At the PET-OMat-S (machine-learned potential) level, Hf2Ir2Co2InGa (space group P-4m2) shows a VRH shear modulus G of 62.44 GPa, a Hill-averaged Young's modulus of 166.1 GPa, a stiffness matrix element C11 of 277.3 GPa, a stiffness matrix element C12 of 98.01 GPa, a stiffness matrix element C13 of 123.5 GPa and a stiffness matrix element C33 of 220.1 GPa.